Simulation summary

PBE0-D3(BJ)/SMD//B3LYP-D4 gives the aqueous cleavage of the Si-N bond of SiF2-NH in the ring SiF2NH(SiH2NH) (a cluster model of silicon nitride) by H3PO4 (3 further explicit waters, etchant at 1 mol/L, associative path) (remark: this method missed its lab check; ωB97M-V's Si-N barriers are far below those from measured etch rates) a Gibbs energy barrier at 25 °C (largest rise from the reactants or any minimum reached first) of 40.3 kJ/mol and a log10 of the Eyring rate per bond in s⁻¹ (25 °C, 1 mol/L of etchant) of 5.7.

LC-ωPBE-D3(BJ)/SMD//B3LYP-D4 gives the aqueous oxidation of the Ge-Ge bond of Ge(GeH3)2(OH)-GeH3 (a cluster model of germanium) by ClO⁻ (3 further explicit waters, etchant at 1 mol/L, an alternative to the lowest path found, multistep oxidation) (remark: this method missed its lab check; rough, as a constrained structure stands in for a saddle; only the oxidant's O transfer was searched, and its Cl transfer may be much faster; ωB97M-V's barriers for Ge and SiGe are far above those from measured etch rates) a Gibbs energy barrier at 25 °C (largest rise from the reactants or any minimum reached first) of 124.3 kJ/mol.

ωB97M-V/C-PCM//B3LYP-D4 predicts that H2O2-mediated Al-N cleavage of cluster AlCl2(H2O)-NHAl(OH)2(H2O) (modelling AlN) in aqueous solution, O-O bond kept (3 additional explicit water molecules, 1 M etchant, pathway in which the metal first binds the incoming group) (remark: this method missed its lab check; the metal has fewer neighbors than in many solids, so may react far more easily than its film; the metal may hold too few waters; ωB97M-V's barriers on metals are below measured ones; forms with a further bridge, which can be much lower, were left out) has a Gibbs energy barrier at 25 °C (largest rise from the reactants or any minimum reached first) of 75.2 kJ/mol and a log10 of the Eyring rate per bond in s⁻¹ (25 °C, 1 mol/L of etchant) of -0.4.

ωB97M-V/SMD//B3LYP-D4 gives the aqueous cleavage of the B-N bond of B(NH2)2-NHB(NH2)2 (a cluster model of boron nitride) by HF2⁻ (3 further explicit waters, etchant at 1 mol/L, associative path) (remark: this method missed its lab check) a Gibbs energy barrier at 25 °C (largest rise from the reactants or any minimum reached first) of 58.7 kJ/mol, a log10 of the Eyring rate per bond in s⁻¹ (25 °C, 1 mol/L of etchant) of 2.5 and a log10 of the second-order Eyring rate constant per bond in L mol⁻¹ s⁻¹ (25 °C, dilute limit) of 2.5.

ωB97M-V/SMD//B3LYP-D4 gives Si-N bond scission by aqueous H3PO4 in Si(NH2)2(OH)-NHSiH3 (a model cluster for Si3N4) (3 additional H2O treated explicitly, etchant at 1 mol dm⁻³, associative route as a second alternative to the lowest found) (remark: this method missed its lab check; ωB97M-V's Si-N barriers are far below those from measured etch rates) a Gibbs energy barrier at 25 °C (largest rise from the reactants or any minimum reached first) of 63.6 kJ/mol.

PBE0-D3(BJ)/SMD//B3LYP-D4 predicts that the aqueous cleavage of the Ge-O bond of Ge(OH)3-OSiH3 (a cluster model of SiGe's oxide) by HF2⁻ (2 further explicit waters, etchant at 1 mol/L, associative path) (remark: this method missed its lab check) has a Gibbs energy barrier at 25 °C (largest rise from the reactants or any minimum reached first) of 39.1 kJ/mol and a log10 of the Eyring rate per bond in s⁻¹ (25 °C, 1 mol/L of etchant) of 5.9.

LC-ωPBE-D3(BJ)/SMD//B3LYP-D4 predicts that hydrolysis of Ge(SiH3)2(OH)–SiH3 (a cluster mimicking SiGe) at the Ge–Si bond promoted by NH3(aq) (explicit solvation by 3 further H2O, 1 mol dm⁻³ etchant, direct mechanism involving no adduct, as an alternative to the lowest route found) (remark: this method missed its lab check; rough, as a constrained structure stands in for a saddle; ωB97M-V's barriers for Ge and SiGe are far above those from measured etch rates) has a Gibbs energy barrier at 25 °C (largest rise from the reactants or any minimum reached first) of 132.0 kJ/mol.

ωB97M-V/C-PCM//B3LYP-D4 predicts that HF-mediated Si–O bond scission in the SiO2 model cluster Si(OH)2F-OSiH3 in water (2 added explicit waters, c(etchant) = 1 mol/L, along the associative path) (remark: this method missed its lab check) has a Gibbs energy barrier at 25 °C (largest rise from the reactants or any minimum reached first) of 56.6 kJ/mol and a log10 of the Eyring rate per bond in s⁻¹ (25 °C, 1 mol/L of etchant) of 2.9.

PBE0-D3(BJ)/SMD//B3LYP-D4 predicts that the aqueous oxidation of the In-P bond of In(OH)2(H2O)-PH2 (a cluster model of InP) by H2O2 (2 further explicit waters, etchant at 1 mol/L, multistep oxidation) (remark: this method missed its lab check; B3LYP-D4 and ωB97M-V disagree, so the saddle may be misplaced; the metal has fewer neighbors than in many solids, so may react far more easily than its film; the metal may hold too few waters; ωB97M-V's barriers on metals are below measured ones) has a Gibbs energy barrier at 25 °C (largest rise from the reactants or any minimum reached first) of 102.5 kJ/mol and a log10 of the Eyring rate per bond in s⁻¹ (25 °C, 1 mol/L of etchant) of -5.2.

ωB97M-V/SMD//B3LYP-D4 predicts that Si–C bond scission in Si(OH)3-CH3, a molecular model of low-k organosilicate glass, via acidic hydrolysis with H3O⁺ in water (dissociative reaction path, 1 M etchant, 6 added explicit waters) (remark: this method missed its lab check; probably too high, as the hydronium must stay beside the bond) has a Gibbs energy barrier at 25 °C (largest rise from the reactants or any minimum reached first) of 172.5 kJ/mol, a log10 of the Eyring rate per bond in s⁻¹ (25 °C, 1 mol/L of etchant) of -17.4 and a log10 of the second-order Eyring rate constant per bond in L mol⁻¹ s⁻¹ (25 °C, dilute limit) of -17.4.

DLPNO-CCSD(T)/CBS//B3LYP-D4 plus ωB97M-V/SMD solvation predicts that SiF3–NHBH2 + H2O (aqueous Si–N cleavage, SiBN cluster model) (microsolvated by 3 additional waters, in pure water, associative channel, not the lowest located) (remark: this method missed its lab check; rough, as a constrained structure stands in for a saddle; a structure keeps a stray imaginary mode; ωB97M-V's Si-N barriers are far below those from measured etch rates) has a Gibbs energy barrier at 25 °C (largest rise from the reactants or any minimum reached first) of 61.9 kJ/mol.

LC-ωPBE-D3(BJ)/SMD//B3LYP-D4 gives HF2⁻ attack, with NH4⁺, on the Si-Si bond of SiF-Si in water, at a corner site of a ten-atom Si cluster capped with H that models a Si(111) surface (with 3 extra water molecules treated explicitly, 1 mol L⁻¹ preassembled etchant, via an associative pathway) (remark: this method missed its lab check) a Gibbs energy barrier at 25 °C (largest rise from the reactants or any minimum reached first) of 108.0 kJ/mol and a log10 of the Eyring rate per bond in s⁻¹ (25 °C, 1 mol/L of preassociated etchant) of -6.1.